1. ZnAl2Se4 (I-42m), (101) surface, 9.7 Å film: r2SCAN ionization energy 6.3 eV
2. tetragonal GdV<sub>2</sub>O<sub>4</sub> (I4<sub>1</sub>/amd, tetragonal), La-on-Gd substitution, 1/4 substitution: r2SCAN (remark: not the ground state) electronic density of states near the Fermi level (within about 0.4 eV) 0.291 states/eV per atom, degree of spin polarisation around E<sub>F</sub> 99.40 %, total spin moment m<sub>s</sub> of the cell 41 μB, largest atomic spin magnetic moment 6.774 μB
3. tetragonal Ti<sub>2</sub>TaNb<sub>3</sub>Mn<sub>6</sub> (I4mm, tetragonal): PBEsol crystal density 9.090 g/cc, avg. NN distance r<sub>NN</sub> 2.590 Å, a-axis length 4.243 Å, c 17.96 Å, mean interatomic distance between niobium and its 8 nearest neighbouring atoms 2.602 Å, mean interatomic distance between tantalum and its 8 nearest neighbouring atoms 2.602 Å
4. NiCu2Al (R3m), (11-20) surface, 6.5 Å film: HISS computed band gap E<sub>g</sub> 0.0 eV